Crystal & Space group & Case & Theory & Fermi velocity averaged over the Fermi surface [10⁵ m/s] & Degree of spin polarisation around EF [%] & Largest atomic spin magnetic moment [μB] \\
\hline
Cu2PtNi & Pmmm & cell parameters taken from Ru2PtNi & vdW-DF-C09 & 2.499 & -21.45 & 0.150 \\